{"formula": "PdAu", "sg": "R-3m", "case": "(10-10) surface, 6.5 Å film", "xc": "PBEsol", "surface formation energy [J/m2]": 1.62}